DFT results

H₂ adsorbed on C₆H₆-precovered Mo(321) with 1.8 C₆H₆ per nm², surface cell area 1.67 nm²; optB88-vdW//rev-vdW-DF2 (remark: the same calculation in rev-vdW-DF2 missed its lab check on clean surfaces; it may split as it lands; the clean surface's cell may differ in width); adsorption energy difference from the bare surface (positive if weaker): 0.14 eV